First-principles data

- CaH₄P₂O₈ in P1̄, triclinic: r²SCAN first-neighbor distance r(H–O) 0.99 Å, first-neighbor distance r(P–O) 1.49 Å, first-neighbor distance r(Ca–O) 2.29 Å
- KSr₄(BO₃)₃ in Ama2, orthorhombic: r²SCAN density-of-states mass of conduction electrons 0.51 m0, Nc at 300 K 9.2e+18 per cm³, ΔE to next CB 0.92 eV, hole effective mass 9.4 m0, density-of-states mass md* for holes 8.3 m0, effective density of states in the valence band at 300 K 6e+20 per cm³